Calculations on Sr2MgH6 (P-3m1, No. 164) with rSCAN (remark: doubtful) yield a hole conductivity effective mass (directional harmonic mean) of 0.559 m₀.
Calculations on ReSSe (F-43m, No. 216) with DFT (PBEsol) yield a hole conductivity effective mass (directional harmonic mean) of 0.522 m₀.
Calculations on CeSnO4 (P4/nmm, No. 129) (2/2 superlattice) with r2SCAN meta-GGA yield a hole conductivity effective mass (directional harmonic mean) of 1.350 m₀.
With rev-vdW-DF2, we obtain for ordered SnSe0.5S0.5 (Pm, No. 6) (3/3 superlattice) (remark: doubtful) a hole conductivity effective mass (directional harmonic mean) of 0.128 m₀.